Simulation summary

Q: What does B3LYP-D4/C-PCM with no outer waters give for [Ti(OH)₂(H₂O)₄]⁺ in aqueous solution (octahedral, one unpaired electron)?
A: The bond length from Ti to hydroxide is 1.895 Å, the shortest bond length from Ti to water is 2.151 Å and the longest bond length from Ti to water is 2.254 Å.